Within r2SCAN, Ga2Zn2Ag4Mg (space group C2/m) is found to have a volume-normalized absorption cross section of a small nanosphere in water (400–700 nm) of 9.1 μm²/μm³ and a volume-normalized absorption cross section of a small nanosphere in water (700–1350 nm) of 2.5 μm²/μm³.
Hf2InB (space group R-3m) was studied in r2SCAN, where its volume-normalized absorption cross section of a small nanosphere in water (400–700 nm) equals 14 μm²/μm³ and its volume-normalized absorption cross section of a small nanosphere in water (700–1350 nm) equals 6.6 μm²/μm³.
Ca2Pt3Al9 (space group Cmcm) was studied in r2SCAN, where its volume-normalized absorption cross section of a small nanosphere in water (400–700 nm) equals 8.3 μm²/μm³ and its volume-normalized absorption cross section of a small nanosphere in water (700–1350 nm) equals 3.6 μm²/μm³.
Within r2SCAN, Ba2Pd4InGa3 (space group P-4m2) is found to have a volume-normalized absorption cross section of a small nanosphere in water (400–700 nm) of 32 μm²/μm³ and a volume-normalized absorption cross section of a small nanosphere in water (700–1350 nm) of 4.4 μm²/μm³.
Ni2CoV3 (space group P4/mmm) was studied in r2SCAN, where its volume-normalized absorption cross section of a small nanosphere in water (400–700 nm) equals 10 μm²/μm³ and its volume-normalized absorption cross section of a small nanosphere in water (700–1350 nm) equals 3.8 μm²/μm³.
BaLaZn2Si2 (space group P-3m1) was studied in r2SCAN, where its volume-normalized absorption cross section of a small nanosphere in water (400–700 nm) equals 14 μm²/μm³ and its volume-normalized absorption cross section of a small nanosphere in water (700–1350 nm) equals 3.9 μm²/μm³.
Within r2SCAN, Zr5Hf (space group P6/mmm) is found to have a volume-normalized absorption cross section of a small nanosphere in water (400–700 nm) of 11 μm²/μm³ and a volume-normalized absorption cross section of a small nanosphere in water (700–1350 nm) of 4.5 μm²/μm³.
Within r2SCAN, Zn3Dy (space group Pnma) is found to have a volume-normalized absorption cross section of a small nanosphere in water (400–700 nm) of 14 μm²/μm³ and a volume-normalized absorption cross section of a small nanosphere in water (700–1350 nm) of 4.8 μm²/μm³.